Computed values

With rev-vdW-DF2//r²SCAN+rVV10, we obtain for the removal of one surface atom as Ge(g) on N-adsorbed Ge(100) (θ = 1.6 N/nm², clean starting surface: p(2×2), buckled dimers) (1.28 nm² cell) (remark: not checked against measurements; a rebuilt layer, which a real surface needn't reach; an upper bound) a ΔE_removal at the most favorable site found, with any ligands drawn from the surface of 4.32 eV.
Calculations on the removal of one surface atom as SiBr(g) on Si(110), with one H on each top Si atom, after replacing 0.8 H per nm² by Br (1.25 nm² cell) with rev-vdW-DF2//r²SCAN+rVV10 (remark: not checked against measurements; an upper bound) yield a ΔE_removal at the most favorable site found, with any ligands drawn from the surface of 5.23 eV.
With r²SCAN+rVV10, we obtain for the removal of one surface atom as AlCl3(g) on OH-terminated a-Al2O3 (rearranged) after substitution of Cl for 5.4 OH per nm² (1.11 nm² cell) (remark: not checked against measurements; a rebuilt layer, which a real surface needn't reach; an upper bound; one patch of a glass that a learned potential made) a ΔE_removal at the most favorable site found, with any ligands drawn from the surface of 5.17 eV.
With r²SCAN+rVV10, we obtain for the removal of one surface atom as Al(g) on initially bare Al(110), after adsorbing 2.2 O per nm² (0.90 nm² cell) (remark: not checked against measurements; an upper bound) a ΔE_removal at the most favorable site found, with any ligands drawn from the surface of 4.17 eV.